Simulation summary

gaseous Ru(C2H5)(SiH3)(CO)2; ωB97X-V; dipole moment: 3.49 D
gaseous SnH2(CO), name: carbonyldihydridotin; ωB97M-V without VV10//ωB97X-D3(BJ); dipole moment: 1.22 D